DFT results

Sc₂TaNbO₈ (P2), uniaxially strained by +2.4% along [100] | MACE-MPA-0 (machine-learned potential) | volume: 12.1 Å3/atom
Pb₂CGe (P3m1) | PET-OMat-S (machine-learned potential) | E_f: 0.98 eV atom⁻¹